Calculated properties

We ran rev-vdW-DF2 on NiAgAl2 [#123] and found that its density of states within about 0.4 eV of the Fermi level is 0.272 states/eV per atom.
We ran r2SCAN meta-GGA on a neutral Ag self-interstitial in Ca6Ag16N [#229] (supercell size: 46 atoms) and found that its density of states within about 0.4 eV of the Fermi level is 0.344 states/eV per atom.
When TaNbWCo9 [#38] is calculated with TM, the density of states within about 0.4 eV of the Fermi level is 0.822 states/eV per atom.
We ran DFT-LDA on Ir-site Ni (next to 12 Ir) in Ir7Ga [#225] (doped with 14.3% nickel) and found that its density of states within about 0.4 eV of the Fermi level is 1.154 states/eV per atom.
When Si-site Sn (site 1 of 2) in La2PtAl6Si4 [#166] (1 out of 16) is calculated with MS-B86bl, the density of states within about 0.4 eV of the Fermi level is 0.276 states/eV per atom.
When TiVO4 [#30] is calculated with vdW-DF2, the density of states within about 0.4 eV of the Fermi level is 0.419 states/eV per atom, the spin polarisation near the Fermi level is 91.93 % and the largest spin moment on one atom is 0.943 μB.
When Pt-site Ag in PtCoO2 delafossite (doped with 14.3% silver) is calculated with r2SCAN meta-GGA, the density of states within about 0.4 eV of the Fermi level is 0.146 states/eV per atom.
We ran GAM on Ga-site Ge in Zr6GaBi [#200] (1 out of 4) and found that its density of states within about 0.4 eV of the Fermi level is 1.259 states/eV per atom.
We ran DFT (PBEsol) on HgCrF6 [R-3] and found that its density of states within about 0.4 eV of the Fermi level is 0.486 states/eV per atom, its spin polarisation near the Fermi level is 100 % and its largest spin moment on one atom is 1.689 μB.
We ran HSE06 hybrid DFT on Si-site Sb (next to 1 Ge and 3 Si) in SnSiGe2 [#156] (1 out of 8) and found that its density of states within about 0.4 eV of the Fermi level is 0.193 states/eV per atom.
We ran DFT (PBEsol) on Sn-site Ge in Au7AgIn2Sn2 [#12] (1 out of 4) and found that its density of states within about 0.4 eV of the Fermi level is 0.355 states/eV per atom.
When Br-site I (site 1 of 2) in Rb2WClBr5 [#107] (1 out of 20) is calculated with r2SCAN meta-GGA, the density of states within about 0.4 eV of the Fermi level is 0.823 states/eV per atom.
We ran r2SCAN+SOC on a neutral In self-interstitial in CuIn [#87] (supercell size: 24 atoms) and found that its density of states within about 0.4 eV of the Fermi level is 0.344 states/eV per atom.
We ran r2SCAN meta-GGA on a neutral Y vacancy (11-fold site) in Y6RuSb2 [#189] (supercell size: 27 atoms) and found that its density of states within about 0.4 eV of the Fermi level is 0.858 states/eV per atom.
When a neutral Ge self-interstitial in LaCoIrGe2 [#119] (supercell size: 25 atoms) is calculated with HSE06 hybrid DFT, the density of states within about 0.4 eV of the Fermi level is 0.289 states/eV per atom.
When HfZrCo2Ni2Zn2 [#115] is calculated with DFT-LDA, the density of states within about 0.4 eV of the Fermi level is 0.728 states/eV per atom.